Simulation summary

We ran r²SCAN on Co4 Ir4 Rh1 Ti3 (P2/m) and found that its atomic volume is 13.4 Å^3/atom. When Co2 Hf2 In1 Ir2 Zn1 (P4̄m2) is calculated with r²SCAN, the unit cell dimension a is 4.439 Å, the length of lattice vector c is 6.277 Å, the calculated density is 13.95 g/cm³ and the mean nearest-neighbour (NN) spacing is 2.702 Å. We ran PBEsol+U on Al1 P1 Se1 Zn1 (R3m) and found that its atomic volume is 21.1 Å^3/atom. When Ni1 Ru1 Sc2 (P4/mmm) is calculated with r²SCAN, the atomic volume is 15.9 Å^3/atom. When C1 Ge1 Si8 (R3m) is calculated with PBEsol, the atomic volume is 18.3 Å^3/atom. When Cr1 I6 Mg1 Rb1 (P312) is calculated with PET-OMat-S (machine-learned potential), the elastic constant C44 is 4.62 GPa, the Poisson's ratio νH in the Hill approximation is 0.285, the polycrystalline longitudinal sound velocity is 2.179 km s⁻¹, the polycrystalline transverse sound velocity is 1.194 km s⁻¹ and the Debye temperature derived from elastic moduli is 112.6 K. When CdZn2STe2 (C222) (+2% biaxial strain in the (001) plane) is calculated with LDA, the atomic volume is 24.1 Å^3/atom. We ran PBEsol on Cd2 O8 Pd2 Pt1 (C2/m) and found that its atomic volume is 12.5 Å^3/atom. We ran rev-vdW-DF2 on alpha-germanium selenide (Pnma) (under 2 GPa pressure) and found that its G_VRH is 25.61 GPa, its VRH-averaged elastic modulus E is 63.70 GPa, its ΔH relative to the NaCl-type structure is 12.45 meV atom⁻¹ and its Poisson's ratio νH in the Hill approximation is 0.244. We ran HSE06 on K6Fe2O5 (Cm) (-0.8% uniaxial strain along [001]) and found that its theoretical smallest valence-to-conduction band gap at the same k-point is 2.880 eV and its uniaxial stress (tension positive) is -0.245 GPa. We ran SevenNet-0 (machine-learned potential) on ordered Mg₀.₄Cd₀.₂Zn₀.₄Se (I4̄m2) (cell parameters taken from Mg₂CdZn₂S₅) and found that its G_VRH is 11.34 GPa, its VRH-averaged elastic modulus E is 32.68 GPa, its elastic constant C11 is 115.0 GPa, its elastic constant C12 is 72.72 GPa, its elastic constant C13 is 87.51 GPa and its elastic constant C33 is 99.27 GPa. When F5 Ga1 Mg1 (C2/c) (-3.6% biaxial strain in (100), no Poisson relaxation) is calculated with PBEsol, the hole effective mass (harmonic mean over directions) is 3.641 mₑ, the E(ε) − E(0) is 23.30 meV atom⁻¹ and the mean in-plane normal stress in the tension-positive convention is -9.360 GPa. When a freestanding sheet of In1 Si1 Te3 is calculated with PBEsol, the electron band mass is 0.30 mₑ. We ran r²SCAN on PtNi2Sn4 (R-3m) and found that its unit cell dimension a is 4.161 Å, its length of lattice vector c is 26.81 Å, its calculated density is 9.754 g/cm³ and its mean nearest-neighbour (NN) spacing is 2.629 Å. We ran SevenNet-l3i5 (machine-learned potential) on Mn3 O8 S1 (P2) (remark: not the ground state) and found that its atomic volume is 9.9 Å^3/atom. When vanadium tetraphosphide (C2/c) ((100) biaxial strain, ε = +0.5%) is calculated with TM, the density of states within about 0.2 eV of the Fermi energy is 0.479 states/eV per atom. We ran Stillinger-Weber (force field) on Hg3 Se4 Te2 Zn3 (Cm) ((100) biaxial strain, ε = +1.6%) and found that its E(ε) − E(0) is 3.581 meV atom⁻¹ and its mean in-plane normal stress in the tension-positive convention is 1.299 GPa. When C2N2Se (Cmce) (at 2 GPa) is calculated with HSE06+D3(BJ), the theoretical VBM–CBM gap is 4.57 eV. We ran r²SCAN on Cd2 S1 Se2 Zn1 (Cmc2₁) (-1.2% uniaxial deformation along [100]) and found that its electron band mass is 0.13 mₑ. We ran r²SCAN+D3(BJ) on Ca1 Cu3 O6 Sn2 (P4mm) and found that its calculated density is 5.333 g/cm³, its mean nearest-neighbour (NN) spacing is 2.051 Å, its unit cell dimension a is 3.879 Å, its length of lattice vector c is 11.68 Å and its average Cu-site bond length (4 nearest neighbors) is 1.961 Å. We ran PBEsol on Ge1 Ni1 O3 (Cmcm) and found that its net spin moment is 0.40 μB per atom. When RhCo2Ir2Al5 (P4/mmm) (on the lattice of RhCo2Ni2Al5) is calculated with PBEsol, the theoretical VBM–CBM gap is 0.00 eV. We ran PBEsol on RhCo3 (P-6m2) and found that its density of states within about 0.2 eV of the Fermi energy is 1.092 states/eV per atom, its Fermi-surface average of vF is 2.960 10⁵ m/s, its near-EF spin polarization is -25.15 % and its largest atomic spin magnetic moment is 1.786 Bohr magnetons. We ran PBEsol on LuInCr2O8 (P-3m1) and found that its hole effective mass (harmonic mean over directions) is 1.438 mₑ, its G_VRH is 15.50 GPa, its elastic constant C11 is 84.40 GPa, its elastic constant C12 is 38.34 GPa and its elastic constant C44 is 12.15 GPa.